Computed values

formula  symmetry  method  harmonic mean of the directional hole effective masses [m₀]
MgGa2PbN4  I-42m  DFT-r2SCAN  0.296